Formula, Space group, System, Theory, Defect formation energy [eV]
InGa7Sb8, F-43m, "neutral Ga vacancy, site 24g at 0.0 0.25 0.25, Ga-rich", r2SCAN+rVV10, 1.97